Simulation summary

Calculations on monoclinic Bi₂Ni [C2/m, No. 12] (-2.4% isotropic strain within the (001) plane) with GGA-PBE yield a longest distance from Ni to its first shell of neighbours of 2.979 Å and a strain normal to the (001) plane of 2.152 %.